Calculated properties

r2SCAN predicts that polar orthorhombic (Pca21) Hf0.5Zr0.5O2 with C on 3.12% of the cation sites (stress-free, one quasi-random Zr16Hf15CO64 cell) has a mean static permittivity (at fixed strain) of 22.9, a static permittivity along the long axis a (at fixed strain) of 20.3, a static permittivity along b (at fixed strain) of 23.8 and a static permittivity along the polar axis c (at fixed strain) of 24.5.